DFT results

According to r2SCAN, Ag₃Ni₂La in P6/mmm, #191 has an electrons per atom (filled shells, Ag 4d) of 9.8 and a band centre from the Fermi level (filled shells, Ag 4d) of -5.21 eV.

According to r²SCAN+rVV10, SrZnBi2 in Pnma has an electrons per atom (filled shells, Zn 3d) of 10, a band centre from the Fermi level (filled shells, Zn 3d) of -7.81 eV, an electrons per atom (filled shells, Bi 6s) of 1.8, a band centre from the Fermi level (filled shells, Bi 6s) of -10.99 eV, an electrons per atom (filled shells, Bi 6p) of 4.1 and a band centre from the Fermi level (filled shells, Bi 6p) of -2.46 eV.

According to r²SCAN+U, Na₆Cu₉P₈O₃₂ in P-1, #2 has an electrons per atom (filled shells, Cu 3d) of 9.2, a band centre from the valence band top (filled shells, Cu 3d) of -3.47 eV, an electrons per atom (filled shells, P 3p) of 1.1, a band centre from the valence band top (filled shells, P 3p) of -5.45 eV, an electrons per atom (filled shells, O 2p) of 5.1 and a band centre from the valence band top (filled shells, O 2p) of -3.27 eV.

At the r²SCAN+rVV10 level, MnTi2S6 in C2/m shows an electrons per atom (filled shells, Mn 3d) of 5.3, a band centre from the valence band top (filled shells, Mn 3d) of -3.75 eV, an electrons per atom (filled shells, Ti 3d) of 2.6, an electrons per atom (filled shells, S 3p) of 4.5 and a band centre from the valence band top (filled shells, S 3p) of -3.13 eV.

According to r2SCAN, Cu₂Ni₂Co in P-3m1, #164 has an electrons per atom (filled shells, Co 3d) of 7.7, a band centre from the Fermi level (filled shells, Co 3d) of -3.00 eV, an electrons per atom (filled shells, Ni 3d) of 8.8, a band centre from the Fermi level (filled shells, Ni 3d) of -2.21 eV, an electrons per atom (filled shells, Cu 3d) of 9.8 and a band centre from the Fermi level (filled shells, Cu 3d) of -3.10 eV.

According to r2SCAN, Rh₆TiSc₅ in Cmmm, #65 has an electrons per atom (filled shells, Sc 3d) of 1.8, a band centre from the Fermi level (filled shells, Sc 3d) of -2.92 eV, an electrons per atom (filled shells, Ti 3d) of 2.7, a band centre from the Fermi level (filled shells, Ti 3d) of -2.81 eV, an electrons per atom (filled shells, Rh 4d) of 8.4 and a band centre from the Fermi level (filled shells, Rh 4d) of -3.18 eV.

At the r2SCAN level, CuNiSb₂ in P-3m1, #164 shows an electrons per atom (filled shells, Ni 3d) of 8.9, a band centre from the Fermi level (filled shells, Ni 3d) of -2.31 eV, an electrons per atom (filled shells, Cu 3d) of 9.7, a band centre from the Fermi level (filled shells, Cu 3d) of -3.40 eV, an electrons per atom (filled shells, Sb 5s) of 1.8 and a band centre from the Fermi level (filled shells, Sb 5s) of -9.67 eV.

At the r2SCAN level, Pt₈NiW₂ in C2/m, #12 shows an electrons per atom (filled shells, W 5d) of 4.8, a band centre from the Fermi level (filled shells, W 5d) of -3.57 eV, an electrons per atom (filled shells, Ni 3d) of 8.7, a band centre from the Fermi level (filled shells, Ni 3d) of -1.93 eV, an electrons per atom (filled shells, Pt 5d) of 8.9 and a band centre from the Fermi level (filled shells, Pt 5d) of -3.87 eV.

At the r2SCAN level, Y2AuAl6Si4 in R-3m shows an electrons per atom (filled shells, Si 3p) of 3.2 and a band centre from the Fermi level (filled shells, Si 3p) of -3.48 eV.

According to r2SCAN, SnAu₂U in I4/mmm, #139 has an electrons per atom (filled shells, U 6d) of 2.8, a band centre from the Fermi level (filled shells, U 6d) of -3.55 eV, an electrons per atom (filled shells, U 5f) of 3.1, a band centre from the Fermi level (filled shells, U 5f) of -0.81 eV, an electrons per atom (filled shells, Au 5d) of 9.5 and a band centre from the Fermi level (filled shells, Au 5d) of -5.04 eV.

According to r²SCAN+rVV10, YSbI₆ in C2, #5 has an electrons per atom (filled shells, Y 4d) of 1.8, an electrons per atom (filled shells, Sb 5s) of 2.0, a band centre from the valence band top (filled shells, Sb 5s) of -8.03 eV, an electrons per atom (filled shells, Sb 5p) of 2.4, an electrons per atom (filled shells, I 5p) of 5.3 and a band centre from the valence band top (filled shells, I 5p) of -1.67 eV.

At the r2SCAN level, CuZrAs₂ in P4/nmm, #129 shows an electrons per atom (filled shells, As 4p) of 3.7 and a band centre from the Fermi level (filled shells, As 4p) of -4.50 eV.

At the r²SCAN+rVV10 level, TiH₂Se₂ in C2/m, #12 shows an electrons per atom (filled shells, Ti 3d) of 2.7, a band centre from the Fermi level (filled shells, Ti 3d) of -3.06 eV, an electrons per atom (filled shells, H 1s) of 1.0, a band centre from the Fermi level (filled shells, H 1s) of -5.54 eV, an electrons per atom (filled shells, Se 4p) of 4.5 and a band centre from the Fermi level (filled shells, Se 4p) of -2.97 eV.

According to r²SCAN+rVV10, C15H15ClF3NO3S in P-1 has an electrons per atom (filled shells, N 2p) of 3.7, a band centre from the valence band top (filled shells, N 2p) of -6.11 eV, an electrons per atom (filled shells, S 3p) of 3.7, a band centre from the valence band top (filled shells, S 3p) of -3.62 eV, an electrons per atom (filled shells, Cl 3p) of 5.1 and a band centre from the valence band top (filled shells, Cl 3p) of -3.50 eV.

According to r²SCAN+rVV10, U₃BiRb₃Se₈ in R-3m, #166 has an electrons per atom (filled shells, Rb 4p) of 6.0, a band centre from the Fermi level (filled shells, Rb 4p) of -12.18 eV, an electrons per atom (filled shells, Bi 6s) of 2.0, a band centre from the Fermi level (filled shells, Bi 6s) of -11.30 eV, an electrons per atom (filled shells, Bi 6p) of 2.2 and an electrons per atom (filled shells, U 6d) of 2.1.

At the r2SCAN level, RhNb₆Ti₂ in C2/m, #12 shows an electrons per atom (filled shells, Ti 3d) of 2.8, a band centre from the Fermi level (filled shells, Ti 3d) of -1.43 eV, an electrons per atom (filled shells, Nb 4d) of 4.3, a band centre from the Fermi level (filled shells, Nb 4d) of -1.79 eV, an electrons per atom (filled shells, Rh 4d) of 8.2 and a band centre from the Fermi level (filled shells, Rh 4d) of -3.22 eV.

According to r2SCAN, Zr4AgZn5 in P4/mmm has an electrons per atom (filled shells, Zr 4d) of 3.5, a band centre from the Fermi level (filled shells, Zr 4d) of -1.82 eV, an electrons per atom (filled shells, Ag 4d) of 9.8, a band centre from the Fermi level (filled shells, Ag 4d) of -5.41 eV, an electrons per atom (filled shells, Zn 3d) of 9.9 and a band centre from the Fermi level (filled shells, Zn 3d) of -7.50 eV.

At the r2SCAN level, Pt₄Ca₂Ge₃Sb in P-4m2, #115 shows an electrons per atom (filled shells, Sb 5s) of 1.6, a band centre from the Fermi level (filled shells, Sb 5s) of -10.23 eV, an electrons per atom (filled shells, Sb 5p) of 3.5 and a band centre from the Fermi level (filled shells, Sb 5p) of -4.33 eV.

At the r²SCAN+rVV10 level, Ba3S4I2 in C2/c shows an electrons per atom (filled shells, Ba 5p) of 6.0, a band centre from the valence band top (filled shells, Ba 5p) of -12.37 eV, an electrons per atom (filled shells, S 3p) of 4.8, a band centre from the valence band top (filled shells, S 3p) of -2.36 eV, an electrons per atom (filled shells, I 5p) of 5.7 and a band centre from the valence band top (filled shells, I 5p) of -2.09 eV.

At the r2SCAN level, Cr2Co21B6 in Fm-3m shows an electrons per atom (filled shells, Cr 3d) of 5.0, a band centre from the Fermi level (filled shells, Cr 3d) of -2.79 eV, an electrons per atom (filled shells, Co 3d) of 7.8, a band centre from the Fermi level (filled shells, Co 3d) of -2.71 eV, an electrons per atom (filled shells, B 2p) of 2.9 and a band centre from the Fermi level (filled shells, B 2p) of -4.79 eV.

At the r2SCAN level, Ba3Pt2Cu in Pnma shows an electrons per atom (filled shells, Ba 5p) of 6.0, a band centre from the Fermi level (filled shells, Ba 5p) of -13.99 eV, an electrons per atom (filled shells, Pt 5d) of 9.5, a band centre from the Fermi level (filled shells, Pt 5d) of -2.77 eV, an electrons per atom (filled shells, Cu 3d) of 9.8 and a band centre from the Fermi level (filled shells, Cu 3d) of -2.75 eV.

At the r²SCAN+rVV10 level, C4H5LiO2 in C2/c shows an electrons per atom (filled shells, H 1s) of 0.7, a band centre from the valence band top (filled shells, H 1s) of -4.59 eV, an electrons per atom (filled shells, C 2p) of 2.7, a band centre from the valence band top (filled shells, C 2p) of -4.27 eV, an electrons per atom (filled shells, O 2p) of 4.8 and a band centre from the valence band top (filled shells, O 2p) of -2.67 eV.

At the r²SCAN+rVV10 level, C₂₆H₃₄O₈ in P1, #1 shows an electrons per atom (filled shells, C 2p) of 2.7, a band centre from the valence band top (filled shells, C 2p) of -5.05 eV, an electrons per atom (filled shells, H 1s) of 0.7, a band centre from the valence band top (filled shells, H 1s) of -5.04 eV, an electrons per atom (filled shells, O 2p) of 4.5 and a band centre from the valence band top (filled shells, O 2p) of -4.21 eV.

According to r2SCAN, SnAuEu in Imm2, #44 has an electrons per atom (filled shells, Sn 5s) of 1.4, a band centre from the Fermi level (filled shells, Sn 5s) of -7.68 eV, an electrons per atom (filled shells, Sn 5p) of 2.9 and a band centre from the Fermi level (filled shells, Sn 5p) of -2.68 eV.